Al₈AsN₂P₄Sb [Fmm2]; r²SCAN; formation energy: -0.62 eV per atom
CoNi4Cu [P4/mmm], (101) surface, 7.2 Å film; PBEsol; work function: 4.68 eV
Hf₂N₃Ti₂ [P1̄], neutral hafnium on the titanium site (Hf_Ti), 35-atom cell, μi = μi(pure element); r2SCAN+SOC (remark: doubtful: it includes the strain energy of another functional's geometry); formation energy: 0.64 eV
Cl₃I₂In₅ [C2/m], (010) facet, 9.5 Å thick; HSE06; theoretical smallest direct gap: 2.923 eV